Calculated properties

- lanthanum segregated at the Mo(001)∥TiN(001) coincidence interface, one solute atom per 0.79 nm², matched at 8:9 surface cells, rotated by 45°, TiN strained by -0.7% and -0.7%: GGA-PBEsol (remark: not checked against measurements; an idealized interface, with no sites tried inside the TiN) minimum segregation energy over all sites, relative to a substitutional site in bulk Mo (negative if bound) -2.99 eV
- CH3NH2* → CH2NH2* + H* on the Mo/Si-terminated (110) surface of tetragonal MoSi2: RPBE//rev-vdW-DF2 intrinsic activation energy of the surface step, from the adsorbed reactant 1.63 eV, apparent activation energy relative to the gas-phase reactant 0.93 eV
- InGaZnO4 (P2/m, no. 10), Zn-vacancy pair (Zn_Ga–V_O), Ga and Zn ordered in rows, charge 0, spin 1/2, on the O site with 2 Ga and 2 Zn at a mean 1.99 Å, about Cs symmetry, nucleus: In with 6 O at 2.15 to 2.23 Å, 3.56 Å from the atom with the most spin, mean of 2 alike: HSE (remark: this charge is never the stable one; the isotropic part lacks core polarization) isotropic hyperfine coupling constant a_iso for ¹¹⁵In 63.7 MHz, axial hyperfine parameter b for indium-115 (with A∥ = a + 2b) 1.20 MHz
- otherwise hydrogen-terminated Si(110) surface, band of the symmetric Ga-Cl stretch of Cl bonded to Ga (mixed with the Si-Ga stretch of Ga bonded to two Cl and Si; motion of the slab's own bonds; one mode per cell) at the reacting site after the step GaCl3(g) → GaCl2* + Cl* (at two bonded surface atoms (bare Si and bare Si)), 1.3 nm² cell: GGA-PBEsol (remark: the product may have lower forms) average interatomic distance in the bonds that stretch 2.143 Å
- reaction Ir(CH2CHCHCH2)(Cp)* → Ir(cyclo[CCHCHCHCH])(CH2CHCHCH2)* + H* on Ir(211) precovered with 1.6 (Cp) per nm², 1.82 nm² cell: harmonic transition-state theory on r2SCAN+rVV10//rev-vdW-DF2 (remark: the same calculation in rev-vdW-DF2 missed its lab check on clean surfaces' barriers; the barrier may be too high, as the path starts above the reactants' lowest state; may be too fast, as any rise to the separated fragments isn't counted) log10 kf(200 °C) in s⁻¹ 6.9, log10 kf(300 °C) in s⁻¹ 7.7, log10 kf(400 °C) in s⁻¹ 8.4, log10 γ (reaction probability per gas-phase collision with the surface, no blocking by the layer, 300 °C) 0.0
- amorphous Si3N4 with NH2 and NH surface densities of 4.3 and 4.3 nm⁻², etch step (*N)3SiF + HF(g) + H2O(g) → (*N)2SiF2 + *NH + H2O(g) (HF breaking the Si-N back bond, with H2O as the proton's relay), at the Si that starts bonded to F at 1.61, N at 1.74, N at 1.74 and N at 1.75 Å, whose 1.74 Å bond breaks, 1.16 nm² cell: transition-state theory on HSE06-D3(BJ)//r2SCAN+rVV10 with a CCSD(T) cluster correction (remark: r2SCAN+rVV10 missed its lab check on barriers; a higher saddle may lie on the way; a lower path may exist; its edge-sharing tetrahedra may be unusually reactive; one patch of a glass that a learned potential made; one site of one small amorphous model; the surface is metastable, as it has a lower form) log10(k/s⁻¹) for barrier crossing from the adsorbed state at 25 °C -26.7, log10(k/s⁻¹) for barrier crossing from the adsorbed state at 250 °C -9.3, log10(k/s⁻¹) for barrier crossing from the adsorbed state at 600 °C 0.0
- CHCHCHCH adsorbed on Al-terminated Ni2Al3(10-11): rev-vdW-DF2 shortest C–Al bond length between adsorbate and surface 2.01 Å, maximum C–H bond distance in the adsorbate 1.11 Å, longest intra-adsorbate C-C bond length 1.45 Å
- surface-fluorinated wurtzite ZnO(10-10), θ(F) = 11.9 nm⁻², ligand transfer F* + SiHCl3 → Cl* + SiHFCl2, which hands Cl to a top Zn atom (originally bonded to 4 F and 1 O), 1.34 nm² cell: r2SCAN+rVV10 (remark: not checked against measurements; the surface is metastable, as it has a lower form) energy of the lowest-energy bound state located relative to the separated reactants -1.67 eV
- hydroxylated monoclinic ZrO2(-111), with 4.5 bridging OH per nm², Cl atom (in ClP; bonded to P; accepting an H bond from O) of reacted PCl3 (split into ClP (on O) and 2 × Cl (on Zr)), coverage 0.75 per nm²: r2SCAN+rVV10 (remark: other products may be lower) bond length d(Cl-P) 2.21 Å, H···A distance as acceptor A in O–H···A 2.01 Å, vertical distance above the highest heavy atom of the adsorbate-free surface 1.6 Å
- pristine Cu(111), band of the C-C stretch of CH bonded to two C (mixed with the bend of CH bonded to two C; the 3rd highest in wavenumber of 3 such; one mode per cell) at the reacting site after the step aniline → NHPh* + H* (aniline dissociates at a bond to H), 0.9 nm² cell: rev-vdW-DF2 (remark: not checked against measurements; the product may have lower forms) IIR per cell (E ⊥ surface) 0.3 km/mol
- TiO2 glass, reaction Ti-O + H2S → Ti-SH + H-O of one molecule with one Ti-O bond, at one 2.17 Å bond picked as typical, with the attacked Ti bonded to 6 O, and the leaving O to 3 Ti at angles of 102° and 112° to the bond, in the product: r2SCAN+rVV10 (remark: a learned potential made the glass; other bonds change too; the attacked bond doesn't fully break) QTAIM charge of the attacked Ti center 2.29 e, Bader charge of the leaving oxygen -1.32 e, Bader charge on the S atom of the molecule -0.49 e, Bader charge on the transferred H atom 0.64 e
- amorphous gallium zinc oxide with an atomic Ga:Zn ratio of 1:5, Zn atom (neighbours O at 1.90 and 1.92 Å; H at 1.65 Å; nearest metal Ga at 2.57 Å; 1.56 Å from the defect) at an O vacancy holding one H (charge 0; as H on metal; the missing O was bonded to 1 Ga and 2 Zn; nearest metals Zn at 1.6 Å, Ga at 1.9 Å, Zn at 1.9 Å, Zn at 3.1 Å and Zn at 3.5 Å): HSE06 on r2SCAN geometries (remark: a learned potential made the glass; it may ionize in a larger cell; this form is never the stable one in HSE06) s-orbital spin population in the atom's PAW sphere 0.005 electrons, np↑ − np↓ within the atomic PAW sphere 0.045 electrons, d spin density integrated over the atom's PAW sphere 0.024 electrons
- otherwise clean Ge(001)-(2×1) surface, reaction AsHC(CH3)3* → AsH* + H* + CH2C(CH3)2(g) (β-hydride elimination; the group's β H atom goes to a surface Ge atom that is two bonds from its site) at the two atoms of one dimer (Ge-AsHC(CH3)3 and Ge-H), 2.56 nm² cell: r2SCAN+rVV10 zero-point correction to the activation barrier -0.18 eV, zero-point energy correction to the reaction energy to the separated products -0.19 eV
- (11-20)-oriented 4H-SiC with an otherwise H-saturated surface, reaction SiH3CH3(g) → SiH2CH3* + H* (dissociative adsorption; SiH2CH3 goes to the C atom and H to the Si atom) at two bonded surface atoms (bare Si and bare C), 1.07 nm² cell: transition-state theory on rev-vdW-DF2//r2SCAN+rVV10 (remark: r2SCAN+rVV10 missed its lab check on barriers) decadic logarithm of the rate of passage over the barrier (s⁻¹ per empty site) starting from gas at 1 Torr and 1100 °C 2.4, decadic logarithm of the rate of passage over the barrier (s⁻¹ per empty site) starting from gas at 1 Torr and 1350 °C 2.4, decadic logarithm of the rate of passage over the barrier (s⁻¹ per empty site) starting from gas at 1 Torr and 1600 °C 2.4, log10(k/s⁻¹) from the adsorbed state at 1100 °C 10.5, log10(k/s⁻¹) from the adsorbed state at 1350 °C 10.7, log10(k/s⁻¹) from the adsorbed state at 1600 °C 10.8
- O vacancy near the interface of amorphous HfO2 on monolayer MoS2, 6.1 Å into the amorphous HfO2 from interface 1, total charge +2, reaction: H in the O vacancy + H on a nearby anion → the vacancy + H2: HSE06+D3(BJ) (remark: one path at one site in one model; the reactants have a lower arrangement; the products have a lower arrangement; not checked against measurements) energy of the final state relative to the initial state 0.31 eV
- amorphous In-Ga-Zn oxide (In:Ga:Zn = 2:1:1), O atom (bonded to 2 In and 1 Ga; 2.23 Å from the defect) at an O vacancy (charge +2; the missing O was bonded to 3 In and 1 Ga; nearest metals In at 2.2 Å, In at 2.3 Å, Ga at 2.4 Å, In at 2.5 Å and In at 3.3 Å): LAK on r2SCAN geometries (remark: such values missed their lab check; a learned potential made the glass) ¹⁷O quadrupole coupling constant (C_Q) 5.34 MHz
- a-In–Ga–Zn–O with cation ratio In:Ga:Zn = 10:1:1, O atom (bonded to 2 In and 1 Ga; 3.16 Å from the defect) at an O vacancy with one H 2.7 Å away (charge -1; as H on metal; the missing O was bonded to 3 In; the metals nearest to the vacant site are Ga at 1.6 Å, In at 2.1 Å, In at 2.1 Å, In at 2.2 Å and In at 3.9 Å): HSE06 on r2SCAN geometries (remark: such values missed their lab check; a learned potential made the glass; it may ionize in a larger cell; metals trap two of the electrons, and in HSE06 such forms are almost never as stable as charge +1) ¹⁷O quadrupole coupling constant (C_Q) 6.71 MHz
- hydroxyl-terminated α-Al2O3(0001) at a bridging OH coverage of 15.3 nm⁻², Zr atom (in C7H11NZr; bonded to N and 5 C, and to 3 O of the surface) of the adsorbed product of the step O-H* + O-Zr(C5H5)(NMe2)2* → (O)2Zr(C5H5)(NMe2)* + HNMe2 (earlier: ZrCp(NMe2)3 binds at O-H and loses NMe2 as HNMe2), coverage 0.73 per nm²: r2SCAN+rVV10 (remark: the product may have lower forms) bond length d(Zr-N) 2.17 Å, smallest bonded Zr–C distance 2.66 Å, longest Zr–C bond 2.76 Å, smallest r(Zr–O) to a substrate atom 1.95 Å, longest Zr–O bond length to the surface 2.36 Å, vertical distance above the highest heavy atom of the adsorbate-free surface 1.3 Å
- amorphous Ga2O3, O atom (bonded to 3 Ga; 2.74 Å from the defect) at an O vacancy (charge +2; the missing O was bonded to 3 Ga; nearest metals Ga at 1.8 Å, Ga at 2.5 Å, Ga at 2.5 Å, Ga at 2.5 Å and Ga at 3.1 Å): HSE06 on r2SCAN geometries (remark: such values missed their lab check; a learned potential made the glass; includes a lasting rearrangement of the glass) ¹⁷O quadrupole coupling constant (C_Q) 6.17 MHz
- F-terminated m-HfO2(-111) (18.3 F nm⁻²), surface F atom (bonded to Hf; 0.4 Å below the adsorbate-free surface's top heavy atom) beside intact adsorbed AlMe2Cl, coverage 0.76 per nm²: r2SCAN+rVV10 (remark: the surface is metastable, as it has a lower form; a bond of the surface opens) bond length d(F-Hf) 1.91 Å
- fluorinated rutile GeO2(110) (5.6 nm⁻² terminal F, 5.6 nm⁻² bridging F), etch step *GeF2 + *O + HF(g) + HF(g) → *GeF2-F + *O-H + HF(g) (HF splitting its H-F bond over GeF2 and O, with a second HF as the proton's relay), at a site with one Ge that starts bonded to O at 1.84, O at 1.84, O at 1.86, O at 1.86, F at 1.92 and F at 1.92 Å, 1.07 nm² cell: r2SCAN+rVV10 (remark: not checked against measurements; sensitive to the slab's thickness) Ea (from the adsorbed state) 1.76 eV, transition-state energy relative to the separated reactants 1.01 eV
- O diffusion along the coincidence interface of W(001) with TiN(001), matched at 8:9 surface cells, rotated by 45°, TiN strained by -0.2% and -0.2%: RPBE (remark: the same calculation in r2SCAN missed its lab check; an idealized interface) O interstitial migration barrier along [010] 1.58 eV, O interstitial migration barrier along [-100] 1.58 eV
- HfAl2O5 glass, one Kr atom, at one cell's bottleneck, in a ring of 5 Al and 5 O atoms, centred 1.17 Å from the nearest atom of the undisturbed glass, closest contact Kr to Al 2.48 Å: PBE0-D3(BJ) on r2SCAN+rVV10 geometries (remark: not checked against measurements; a learned potential made the glass; bonds of the glass change; a lower path may be missing) ETS − E_gas for permeation (TS: highest point of the easiest path through the glass, gas: free-gas reference state) 5.92 eV, activation energy for diffusion, from the most stable site to the top of the easiest path through the glass 4.33 eV
- AlN(10-10) surface with every topmost Al capped by one NH2 and every topmost N by one H, C atom (bonded to 3 H and Al; C-Al 1.97 Å) of intact adsorbed AlMe3, coverage 1.08 per nm²: PBEsol ΔSCF on r2SCAN+rVV10 geometries (remark: not checked against measurements) C 1s BE shift from the vapor-phase AlMe3 value for C with bonds to 3 H and Al -2.44 eV
- Ru(dmbd)(CO)3 adsorbed on Ru(10-15) precovered with 5.9 O per nm², 1.69 nm² cell, dmbd: 2,3-dimethylbutadiene: rev-vdW-DF2 (remark: this method missed its lab check on clean surfaces; the search may have missed a lower arrangement of the layer) adsorption energy E_ads (negative = bound) -3.24 eV
- Si2CN4 (Aea2), Ni on C's site: r²SCAN (remark: this charge state isn't settled) minimum Ni–N interatomic distance in charge state -2 1.68 Å, displacement of Ni from the lattice site in charge state -2 0.59 Å, minimum Ni–N interatomic distance in charge state -3 1.74 Å, displacement of Ni from the lattice site in charge state -3 0.64 Å
- Ga3AlP4 (P-43m), interstitial N, an ordered alloy: HSE (remark: a lower state may be missing; a charge may not be stable; this method missed its lab check) (+2/+1) CTL above the VBM 0.13 eV, (+2/+1) CTL below the CBM 2.15 eV, (+1/0) CTL above the VBM 0.31 eV, (+1/0) CTL below the CBM 1.98 eV
- Ru2Al3 (I4/mmm), dissolved Pt, rich limits set by the pure elements or spontaneous vacancies, ignoring other compounds: PBEsol on r2SCAN geometries (remark: the same calculation in r2SCAN missed its lab check; this route is in doubt) activation energy for Ru-vacancy-mediated diffusion at equilibrium under Ru-rich conditions, referenced to the most stable site 5.62 eV, equilibrium activation energy Q for diffusion via Al vacancies in the Ru-rich limit, measured from its lowest-energy site 3.95 eV, equilibrium activation energy Q for diffusion via Ru vacancies in the Al-rich limit, measured from its lowest-energy site 3.94 eV, activation energy for Al-vacancy-mediated diffusion at equilibrium under Al-rich conditions, referenced to the most stable site 7.86 eV
- HfZrO4 (Pc, no. 7), Mg-Ta pair (Mg_Hf–Ta_Hf), polar orthorhombic phase, Hf and Zr in alternate (001) planes, charge -2, spin 1/2, about C1 symmetry, nucleus: O with 1 Ta at 2.01 Å and 2 Zr at 2.07 to 2.15 Å, 2.01 Å from the atom with the most spin: r2SCAN on HSE06 geometries atomic spin population (Voronoi partitioning) 0.020 electrons
- the reaction CH3CH2CH2CH* → CH3CH2CH2C* + H* on Al/Cu-terminated η2-CuAl(001) (axes b < c < a): r2SCAN+rVV10//rev-vdW-DF2 (remark: not checked against measurements) reaction energy E_rxn, non-interacting separate adsorbates 0.43 eV
- amorphous gallium zinc oxide with an atomic Ga:Zn ratio of 2:1, O atom (bonded to 1 Ga and 2 Zn; to 2 Ga and 1 Zn without the defect; 3.95 Å from the defect) at an O vacancy (charge +2; the missing O was bonded to 3 Ga; nearest metals Ga at 1.7 Å, Ga at 1.9 Å, Ga at 2.5 Å, Ga at 3.3 Å and Zn at 3.3 Å): LAK on r2SCAN geometries (remark: such values missed their lab check; a learned potential made the glass; includes a lasting rearrangement of the glass) ¹⁷O quadrupole coupling constant (C_Q) 5.52 MHz
- surface decomposition of CH3I* to CH3* + I* on the Al termination of NiAl(100): optB88-vdW//rev-vdW-DF2 (remark: the same calculation in rev-vdW-DF2 missed its lab check) intrinsic activation energy of the surface step, from the adsorbed reactant 0.26 eV, apparent activation energy relative to the gas-phase reactant -0.51 eV